Calculated properties

θ-aluminum oxide, oxygen divacancy (V<sub>O</sub>–V<sub>O</sub>), lowest-energy structure taken separately for each charge | hybrid DFT (HSE06) (remark: not checked against measurements) | change in defect formation energy at -1.5% volumetric strain under hydrostatic deformation, charge state +2, Fermi level at the VBM: 22 meV | change in defect formation energy at +1.5% volumetric strain under hydrostatic deformation, charge state +2, Fermi level at the VBM: -38 meV | E<sub>form</sub>(ε<sub>biax</sub> = -2%) − E<sub>form</sub>(ε<sub>biax</sub> = 0), (001) plane, q = +2, E<sub>F</sub> = E<sub>V</sub>: -146 meV | E<sub>form</sub>(ε<sub>biax</sub> = +2%) − E<sub>form</sub>(ε<sub>biax</sub> = 0), (001) plane, q = +2, E<sub>F</sub> = E<sub>V</sub>: 1 meV | formation energy change ΔE<sub>form</sub> at the VBM for defect charge +2 (uniaxial stress ∥ [100], -1% strain): 3 meV | formation energy change ΔE<sub>form</sub> at the VBM for defect charge +2 (uniaxial stress ∥ [100], +1% strain): -19 meV
alpha-quartz silica, hafnium-on-silicon substitution (Hf<sub>Si</sub>), lowest-energy structure taken separately for each charge | hybrid DFT (HSE06) (remark: not checked against measurements) | formation energy change ΔE<sub>form</sub> of the defect in charge state 0 for a -1.5% hydrostatic change in cell volume: 72 meV | formation energy change ΔE<sub>form</sub> of the defect in charge state 0 for a +1.5% hydrostatic change in cell volume: -68 meV | formation enthalpy change of the defect in charge state 0 with -2% equibiaxial strain in the (001) plane: 182 meV | formation enthalpy change of the defect in charge state 0 with +2% equibiaxial strain in the (001) plane: -164 meV | change in defect formation energy at -1% strain under uniaxial stress along [100] for charge state 0, most favorable orientation: -11 meV | change in defect formation energy at +1% strain under uniaxial stress along [100] for charge state 0, most favorable orientation: -70 meV
diamond cubic Si (space group Fd-3m), vacancy of Si next to interstitial H, in its lowest form at each charge | hybrid DFT (HSE06) | change in defect formation energy at -1.5% volumetric strain under hydrostatic deformation, charge state +1, Fermi level at the VBM: -46 meV | change in defect formation energy at +1.5% volumetric strain under hydrostatic deformation, charge state +1, Fermi level at the VBM: 19 meV | strain-induced change in formation energy of the defect in charge state +1 with the Fermi level at the valence band maximum, most favourable orientation, (001) biaxial strain of +2%: 113 meV | change in defect formation energy at +1% strain under uniaxial stress along [110] for charge state +1, most favorable orientation, Fermi level at the VBM: -8 meV
monoclinic HZO (space group Pc, #7), germanium-on-hafnium substitution (Ge<sub>Hf</sub>), ordered alloy, ground-state structure in each charge state | hybrid DFT (HSE06) (remark: not checked against measurements) | formation energy change ΔE<sub>form</sub> of the defect in charge state 0 for a -1.5% hydrostatic change in cell volume: -29 meV | formation energy change ΔE<sub>form</sub> of the defect in charge state 0 for a +1.5% hydrostatic change in cell volume: 9 meV | formation enthalpy change of the defect in charge state 0 with -2% equibiaxial strain in the (001) plane: -70 meV | formation enthalpy change of the defect in charge state 0 with +2% equibiaxial strain in the (001) plane: -122 meV | formation energy change ΔE<sub>form</sub> of the defect in charge state 0 (uniaxial stress ∥ [100], -1% strain): 48 meV | formation energy change ΔE<sub>form</sub> of the defect in charge state 0 (uniaxial stress ∥ [100], +1% strain): -68 meV
zinc-blende SiGe (space group F-43m), Cd on Si's site, an ordered alloy, in its lowest form at each charge | hybrid DFT (HSE06) (remark: not checked against measurements) | change in defect formation energy at -1.5% volumetric strain under hydrostatic deformation, charge state -1, Fermi level at the VBM: 94 meV | change in defect formation energy at +1.5% volumetric strain under hydrostatic deformation, charge state -1, Fermi level at the VBM: -94 meV | strain-induced change in formation energy of the defect in charge state -1 with the Fermi level at the valence band maximum, most favourable orientation, (001) biaxial strain of -2%: -14 meV | strain-induced change in formation energy of the defect in charge state -1 with the Fermi level at the valence band maximum, most favourable orientation, (001) biaxial strain of +2%: -412 meV | change in defect formation energy at -1% strain under uniaxial stress along [110] for charge state -1, most favorable orientation, Fermi level at the VBM: -78 meV | change in defect formation energy at +1% strain under uniaxial stress along [110] for charge state -1, most favorable orientation, Fermi level at the VBM: -107 meV
fcc rhodium metal, tin substitutional (Sn<sub>Rh</sub>) | DFT (PBEsol) (remark: this method missed its lab check) | change in defect formation energy at -1.5% volumetric strain under hydrostatic deformation: 151 meV | change in defect formation energy at +1.5% volumetric strain under hydrostatic deformation: -147 meV | strain-induced change in formation energy, (111) biaxial strain of -2%: 292 meV | strain-induced change in formation energy, (111) biaxial strain of +2%: -296 meV | ΔE^f (σ ∥ [100], ε = -1%): 37 meV | ΔE^f (σ ∥ [100], ε = +1%): -40 meV
theta-copper dialuminide, tungsten-on-aluminum substitution (W<sub>Al</sub>) | DFT (PBEsol) (remark: not checked against measurements) | change in defect formation energy at -1.5% volumetric strain under hydrostatic deformation: -35 meV | change in defect formation energy at +1.5% volumetric strain under hydrostatic deformation: 37 meV | strain-induced change in formation energy, (001) biaxial strain of -2%: 2 meV | strain-induced change in formation energy, (001) biaxial strain of +2%: -24 meV | ΔE^f (σ ∥ [100], ε = -1%): -4 meV | ΔE^f (σ ∥ [100], ε = +1%): -4 meV
hexagonal lanthana (space group P-3m1, #164), vanadium-on-lanthanum substitution, lowest-energy structure taken separately for each charge | hybrid DFT (HSE06) (remark: the supercell may bias an open shell's anisotropy; not checked against measurements) | change in defect formation energy at -1.5% volumetric strain under hydrostatic deformation, charge state +1, Fermi level at the VBM: -8 meV | change in defect formation energy at +1.5% volumetric strain under hydrostatic deformation, charge state +1, Fermi level at the VBM: -12 meV | E<sub>form</sub>(ε<sub>biax</sub> = -2%) − E<sub>form</sub>(ε<sub>biax</sub> = 0), (001) plane, q = +1, E<sub>F</sub> = E<sub>V</sub>: -372 meV | E<sub>form</sub>(ε<sub>biax</sub> = +2%) − E<sub>form</sub>(ε<sub>biax</sub> = 0), (001) plane, q = +1, E<sub>F</sub> = E<sub>V</sub>: 324 meV | change in defect formation energy at -1% strain under uniaxial stress along [100] for charge state +1, most favorable orientation, Fermi level at the VBM: -4 meV | change in defect formation energy at +1% strain under uniaxial stress along [100] for charge state +1, most favorable orientation, Fermi level at the VBM: 31 meV